| formula | space group | case | method | remark | result | measured |
|---|---|---|---|---|---|---|
| β-Be3N2 | - | - | HSE06 | - | ΔH_f -1.12 eV atom⁻¹ | formation enthalpy = -136.5 kcal/mol (β, hexagonal, 298 K) |
| Ni5InP | P4/mmm | Ag substituting for Ni (12-fold site), 1 in 20 | HSE06 | - | substitutional energy 0.91 eV | - |
| ordered CdSe0.5Te0.5 | Cm | As_Te (site 3 of 4), 25% As | HSE06 | - | theoretical maximum bandgap in the neighbourhood of the Fermi energy 0.726 eV; theoretical ε(lowest unoccupied) − ε(highest occupied) 0.000 eV | - |
| Sn2Si5 | C2/m | (001) surface plane, 9.2 Å film, hydrogen-capped | PBEsol | - | surface formation energy with respect to the bulk and H2 molecules 0.387 J/m^2 | - |
| Mn2V2Cr3Ru | Pmmm | - | AM05 | doubtful | magnetic moment per atom 0.22 μB/atom | - |
| wurtzite ZnTe | P63mc | Ta_Zn, 1 in 18 | HSE06 | doubtful: it includes the strain energy of another functional's geometry | substitutional energy 3.63 eV | - |
| CaYPd5Ge2 | P4/mmm | Al_Ge, 1 in 8 | r2SCAN | - | DOS within ~0.4 eV of E_F 0.460 states/eV per atom | - |
| Nb2Co3Cu | Ama2 | (110) surface plane, 8.5 Å film | r2SCAN | - | magnetic moment per atom 0.89 μB/atom | - |
| YRhPdIn | F-43m | Ir_Rh, 1 in 8 | PET-OMat-S (machine-learned potential) | - | substitutional energy 0.30 eV | - |
| Mg3V2O8 | Cmce | Ge substituting for V, 1 in 4 | PBEsol | - | substitutional energy 4.71 eV | - |
| ScPtCu | I4mm | - | MVS | - | DOS within ~0.2 eV of E_F 0.514 states/eV per atom; average v_F 4.617 10⁵ m/s | - |
| HfTaVC2 | R3m | - | PBEsol | - | DOS within ~0.4 eV of E_F 0.430 states/eV per atom | - |